Computed values

Calculations on Ag2Zn3Ga3 [R32] with PET-OMAD-S (machine-learned potential) yield an E_f of 0.0 eV per atom.